Within r2SCAN-D4//rev-vdW-DF2, solid Zr(C15H39N4Si3)(NHtBu) (C15H39N4Si3 has SMILES C[Si](C)(C)[N-]CCN(CC[N-][Si](C)(C)C)CC[N-][Si](C)(C)C) (molecular crystal, space group Cc, 2 formula units per primitive cell, an ordered model of a disordered crystal) (remark: the same calculation in rev-vdW-DF2 missed its lab check on differences between like compounds) is found to have a vibrationless sublimation energy Δ$_{sub}$E at 0 K of 118.0 kJ/mol, a sublimation enthalpy at 298 K from the static energy with a −2RT correction of 113.1 kJ/mol and a D4 dispersion correction to the static sublimation energy of 92.8 kJ/mol.

solid W(C6H5O)6 (C6H5O has SMILES [O-]c1ccccc1) (molecular crystal, SG P21/c, 4 f.u./primitive cell) was studied in r2SCAN+rVV10//rev-vdW-DF2 (remark: the same calculation in rev-vdW-DF2 missed its lab check on differences between like compounds), where its vibrationless sublimation energy Δ$_{sub}$E at 0 K equals 217.3 kJ/mol and its sublimation enthalpy at 298 K from the static energy with a −2RT correction equals 212.4 kJ/mol.